## amorphous HfO2 on amorphous InGa3Zn2O8, O atom (bonded to 3 Hf at 2.10 to 2.12 Å; 1.7 Å into the amorphous HfO2 from the interface) in a stack
r2SCAN ΔSCF on HSE06 geometries results
remark: atoms' shifts narrowly missed their lab check; one small model of the interface
oxygen 1s binding energy minus its average over the interior of the amorphous HfO2 layer: 0.37 eV

## gallium nitride, Hf_Ga, defect charge of +1
r2SCAN + T-matrix results
remark: not checked against measurements; the defect's scattering is probably a little low; a charged defect's resonance can depend on the cell's size
f_res,min from the phonon scattering phase shifts, sharp or broad resonance: 3.1 THz

## polar orthorhombic (Pca21) Hf0.5Zr0.5O2 with Al on 12.5% of the cation sites and W on 6.25% of the cation sites, σ = 0, Hf13Zr13Al4W2O64 SQS (one configuration), homogeneous P reversal through Pbcm, O anions traversing the metal planes
DFT-LDA results
remark: not checked against measurements
activation barrier for ferroelectric switching: 141.1 meV per formula unit
energy of the switched state relative to the initial state, with the dopant sites unchanged: -0.7 meV per formula unit
½ΔP on switching, c-axis component: 77.3 μC/cm²

## bare rutile TiO2(110), surface O atom (bonded to H and 2 Ti; level with the adsorbate-free surface's top heavy atom) beside reacted acetylacetone (enol) (split into C5H7O2 (on Ti) and H (on O)), coverage 0.87 per nm²
r2SCAN ΔSCF on r2SCAN+rVV10 geometries results
remark: other products may be lower
BE(O 1s) relative to E_vac of the surface prior to adsorption (single-line experimental calibration): 537.28 eV
O 1s CLS relative to the substrate component: 1.22 eV
initial-state component of the O 1s binding energy shift with respect to the substrate line: 0.00 eV
final-state term of ΔEB(O 1s) relative to the substrate peak: 1.22 eV